r²SCAN run on InGaZnO4 with an amorphous structure, O atom (bonded to 2 Ga; to 1 In, 1 Ga and 1 Zn without the defect; 2.74 Å from the defect) at an O vacancy (charge +2; the missing O was bonded to 1 In and 2 Ga; nearest metals In at 2.1 Å, Ga at 2.6 Å, Ga at 2.7 Å, Ga at 2.8 Å and Zn at 3.0 Å) (remark: not checked against measurements; a learned potential made the glass; includes a lasting rearrangement of the glass; without the cell's charged background, about 0.2 eV higher per unit of positive charge; with the core hole its sign may differ) finished: initial-state chemical shift of the O 1s binding energy from its mean in the defect-free film = -0.43 eV, initial-state O 1s core-level shift (CLS) from the same atom's binding energy in the pristine structure = -0.28 eV